Calculated properties

RuSbS (P21/c), light: sun, lifetime: 1, gap: G0W0, bands: semilocal
functional: AMSET (on r2SCAN's bands)
electron mobility (μ_e) of the cell's absorber: 28.6 cm2/V·s
hole mobility in the cell: 98.1 cm2/V·s

CsSnSbTe3 (P21/m), light: sun, lifetime: 1, gap: G0W0, bands: semilocal
functional: AMSET (on r2SCAN's bands)
electron mobility (μ_e) of the cell's absorber: 31.0 cm2/V·s
hole mobility in the cell: 14.1 cm2/V·s

ordered Cd₀.₅Zn₀.₅Se (P-4m2), light: sun, lifetime: 1, gap: HSE06, bands: semilocal
functional: AMSET (on r2SCAN's bands)
electron mobility (μ_e) of the cell's absorber: 448.5 cm2/V·s
hole mobility in the cell: 34.0 cm2/V·s